Computed values

rVV10 run on C₆Cl₂N₂S₄ (space group P2₁/c), +1.2% biaxial strain in the (001) plane finished: strain energy = 0.352 meV per atom, average in-plane normal stress (+ tensile, − compressive) = 0.299 GPa
DFT (r2SCAN) run on Pb₂NiO₃F (space group P4/nmm) finished: mass per unit volume = 9.224 g/cc, average nearest-neighbor distance = 2.113 Å, cell parameter a = 3.837 Å, mean bond length between the Pb site and its 9 nearest neighbours = 2.687 Å
mBJ run on C₂N₂Te₃ (space group Pnma) (remark: doubtful) finished: reciprocal of the direction-averaged inverse hole effective mass = 1.011 mₑ
DFT (r2SCAN) run on SrLi2Y3S6 (space group C2/m) finished: average volume per atom = 22.0 Å3/atom
PET-OMat-S (machine-learned potential) run on Sc4CoCu2Ga (space group R-3m) finished: average volume per atom = 17.1 Å3/atom
DFT-PBEsol run on ordered Y₃Sc₀.₅In₀.₅N₄ (space group P2/m), -0.8% uniaxial strain along [100] finished: effective mass of electrons = 0.21 mₑ
PET-MAD-S 1.6 (machine-learned potential) run on MoPd₇ (space group I4/mmm), -1.5% biaxial strain in the (100) plane finished: strain energy = 4.697 meV per atom, average in-plane normal stress (+ tensile, − compressive) = -3.491 GPa
PBEsol+D3(BJ) run on C₂H₆N₁₀S₂ (space group P1̄), at 3 GPa finished: theoretical bandgap energy = 1.73 eV